With hybrid DFT (HSE06), we obtain for Hf2Ti2N3 in C2/m a computed bandgap of 0.00 eV. With hybrid DFT (HSE06), we obtain for neutral antisite Sn on the Si sublattice (SnSi) (3-fold site) in GeSi2C2Sn in P6_3mc (36-atom supercell, referenced to the pure elements) (remark: doubtful: it includes the strain energy of another functional's geometry) an E_f of -0.21 eV. With hybrid DFT (HSE06), we obtain for the BaMgBiH(11-20) surface in P3m1 (thickness t = 7.2 Å) a computed bandgap of 1.91 eV. With MS1, we obtain for a neutral vacancy on the O sublattice (VO) (site 1 of 4) in MgCd3Zn2O6 in R3 (24-atom supercell, referenced to the pure elements) (remark: doubtful: it includes the strain energy of another functional's geometry) an E_f of 2.02 eV. Calculations on a Ga-for-Pt substitution (GaPt) in Pt3Al in Pm-3m (1 out of 24) with DFT (PBEsol) yield a substitution energy E_sub of -0.88 eV. With DFT (r2SCAN), we obtain for the (010) surface of LaVOSe2 in C2/m (5.8 Å film) a specific surface energy of 0.95 J/m^2. Calculations on a 2D sheet of Mo5S7SeTe2 in Cm (number of layers: 1) with HSE06+D3(BJ) (remark: doubtful) yield an E_vac − E_VBM of 5.92 eV. Calculations on Ti2PdSi2 in P4/mbm with MACE-MPA-0 (machine-learned potential) yield a bulk modulus B of 146 GPa. With DFT (r2SCAN), we obtain for the neutral Cl self-interstitial (Cl_i) in RbScIn2Cl6 in R3 (30-atom supercell, referenced to the pure elements) (remark: doubtful: it includes the strain energy of another functional's geometry) an E_f of -0.62 eV. With DFT (PBEsol), we obtain for NbCo3Al2 in P4/mmm a V/N of 12.0 A^3/atom. With DFT (r2SCAN), we obtain for Hg2SnSiAs4 in I-4 a V/N of 26.2 A^3/atom. Calculations on neutral antisite Co on the Se sublattice (CoSe) in cobalt phosphoselenide in P2_13 (48-atom host supercell) with DFT (r2SCAN) yield an average nearest-neighbor outward relaxation at the defect site of -0.028 Å and a maximum host-atom displacement of 0.316 Å.